Simulation summary

BaNbVO₆ (space group P3, trigonal) | DFT (r2SCAN) | stiffness coefficient c11 189 GPa | stiffness coefficient c12 91.3 GPa | stiffness coefficient c13 48.2 GPa | stiffness coefficient c33 97.1 GPa | stiffness coefficient c44 32.7 GPa | stiffness coefficient c14 -5.8 GPa